DFT results

Compound & Symmetry & System & Functional & Result \\
\hline
(001)-oriented HfTa₅W₆ surface & No. 71 & 6.8 Å film & GGA-PBEsol & surface energy per unit area 3.2 J/m² \\
Ga₇P₂As₃Sb₂ & No. 1 & Cd(Ga) (site 7 of 7), 1 in 14 & r²SCAN & substitution energy E_sub 0.8 eV \\